Computed values

DFT (LDA) gives a N_O center (site 1 of 2) in orthorhombic In2O3 (Pbcn) (1 of 24 replaced) a net spin magnetic moment per cell of 1 μB and a maximum site-projected spin moment of 0.546 μB.